- arsenic-doped 2H-MoTe2 (P63/mmc) at a doping concentration of 1.6×10²¹ cm⁻³ (6.25% of Te sites), bulk layered material, neutral dopants in a periodic supercell, r2SCAN+rVV10 lattice constants of the pristine host: r2SCAN+rVV10 (remark: not checked against measurements) average linear lattice strain if the cell were allowed to relax -0.661 %, fractional change in the c lattice constant if the supercell were relaxed -1.919 %, eigenstrain perpendicular to the c axis -0.033 %, (Δa/a)/N_dopant -4.08 Å3, calculated strain-only band gap change ΔE_g on doping -0.100 eV
- β-silicon nitride, Nb_Si defect, charge -1, spin 1, about Cs symmetry, nucleus: Si with 4 N at 1.67 to 1.76 Å, 3.02 Å from the atom with the most spin, mean of 2 alike: HSE06 (remark: the isotropic part lacks core polarization) Fermi-contact hyperfine coupling a for silicon-29 -10.4 MHz, anisotropic part b of the silicon-29 hyperfine interaction (where A∥ = a + 2b) 0.50 MHz
- H transfer from adsorbed CH3CH2CH2C to the Mo/Si-terminated tetragonal MoSi2(110) surface to give CH3CH2CHC* and H*: harmonic transition-state theory on r2SCAN+rVV10//rev-vdW-DF2 (remark: the same calculation in rev-vdW-DF2 missed its lab check on barriers) log10 of the rate constant of the forward reaction in s⁻¹ at 200 °C 6.3, log10 of the rate constant of the forward reaction in s⁻¹ at 300 °C 7.6, log10 of the rate constant of the forward reaction in s⁻¹ at 400 °C 8.5, log10 k_b (s⁻¹ per site, unit coverages) at 300 °C 10.7
- HCOOH on Ir(211) at an initial Cp coverage of 1.6 nm⁻², A = 1.82 nm²: r2SCAN+rVV10//rev-vdW-DF2 (remark: the same calculation in rev-vdW-DF2 missed its lab check on clean surfaces; the clean surface's cell may differ in width) change in adsorption energy relative to the clean surface (positive = weaker binding) 0.06 eV
- amorphous indium gallium zinc oxide with an atomic ratio of In:Ga:Zn = 2:1:2, nearest metal to an H on metal at interstitial H (charge -1): LAK on r2SCAN geometries (remark: such values missed their lab check; a learned potential made the glass; some sites include a lasting rearrangement of the glass; most sites probably have a lower form) ⁶⁷Zn nuclear quadrupole coupling constant C_Q (mean absolute value, 16 sites with Zn in that position) 19.7 MHz, smallest absolute ⁶⁷Zn NQCC (C_Q) of 16 sites with Zn in that position 5.3 MHz, max abs(C_Q) of ⁶⁷Zn over 16 sites where the atom is Zn 38.1 MHz, ⁶⁷Zn NQCC (C_Q) magnitude scatter (1σ, N = 16 Zn sites) 8.2 MHz, size of the quadrupole coupling C_Q of ⁶⁷Zn, mean over the 12 sites where it's bonded to 3 O and 1 H 18.3 MHz, size of the quadrupole coupling C_Q of ⁶⁷Zn, mean over the 4 sites where it's bonded to 4 O and 1 H 24.0 MHz
- P adatom on Mo(110), P at its most stable site, 1.8 atoms/nm²: BEEF-vdW on rescaled rev-vdW-DF2 geometries (remark: the same calculation in rev-vdW-DF2 missed its lab check on pure metals) adsorption energy of P relative to gas-phase PH3 − 3/2 H2 (negative = exothermic) -2.34 eV
- interfacial As-vacancy–2F complex at the Al2O3/GaAs(001) interface with As termination, 0.7 Å into the GaAs from its upper (001) interface with Al2O3, arsenic-terminated (interface 1): HSE06 (remark: one site in one model; includes a wider rearrangement of the stack; the defect moves or rebonds away from this site; not checked against measurements) binding energy (positive if bound) relative to 2 separate atoms of interstitial F 8.9 Å into the GaAs (Fermi level at mid-gap of GaAs) 6.36 eV, binding energy (positive if bound) relative to 2 separate atoms of interstitial F 8.9 Å into the GaAs (Fermi level at the CBM of GaAs) 4.50 eV
- tantalum in Im-3m, randomly placed Ir atoms on Ta sites, 12.0 defects per 100 lattice sites, static lattice, directionally averaged: r2SCAN + Kubo-Greenwood on PBEsol geometries residual (zero-temperature) resistivity 31.4 μΩ-cm, residual resistivity per unit defect concentration 2.6 μΩ cm per % of sites
- amorphous indium gallium zinc oxide with an atomic ratio of In:Ga:Zn = 1:1:2, O atom (bonded to 1 In, 1 Ga and 2 Zn; 2.92 Å from the defect) at an O vacancy holding one H (charge -1; as H on metal; the missing O was bonded to 1 In, 1 Ga and 1 Zn; nearest metals Ga at 1.7 Å, In at 2.2 Å, Zn at 2.4 Å, Zn at 3.1 Å and Zn at 3.2 Å): HSE06 on r2SCAN geometries (remark: such values missed their lab check; a learned potential made the glass; it may ionize in a larger cell; metals trap two of the electrons, and in HSE06 such forms are almost never as stable as charge +1; the sign means little, as η is near 1) ¹⁷O quadrupole coupling constant (C_Q) -3.55 MHz
- monoclinic zirconia, N_O-La_Zr pair, charge -1, spin 1/2, on the O site with 4 Zr at a mean 2.21 Å, about C1 symmetry, nucleus: La with 6 O at 2.24 to 2.46 Å and 1 N at 2.44 Å, part of the defect, 2.44 Å from the atom with the most spin: r2SCAN on HSE06 geometries (remark: this charge is never the stable one; the isotropic part lacks core polarization) isotropic HFCC for lanthanum-139 186 MHz, axial component T of the ¹³⁹La A-tensor (A∥ = a_iso + 2T) 72.2 MHz
- gaseous VCpF, name: (cyclopentadienyl)fluorovanadium: ωB97M-V//ωB97X-D3(BJ) ground-state multiplicity 4
- amorphous InGaZnO4 of low density (5.24 g/cm³), O atom (neighbours Ga at 1.88 Å (which has 4 O), Ga at 1.96 Å (3 O), Zn at 2.02 Å (4 O), Zn at 2.20 Å (4 O); 3.05 Å from the defect) at an O vacancy holding one H (charge 0; as H on metal; the missing O was bonded to 2 Ga and 1 Zn; nearest metals Zn at 1.6 Å, Ga at 1.9 Å, Ga at 2.7 Å, Zn at 2.8 Å and Zn at 3.6 Å): LAK on r2SCAN geometries (remark: not checked against measurements; a learned potential made the glass; this form is never the stable one in HSE06) contact hyperfine parameter for O-17 -68.5 MHz, principal value of A(¹⁷O) with the smallest magnitude -58.8 MHz, intermediate-magnitude principal value of the ¹⁷O hyperfine tensor -58.9 MHz, largest-magnitude principal value of the ¹⁷O hyperfine tensor -87.9 MHz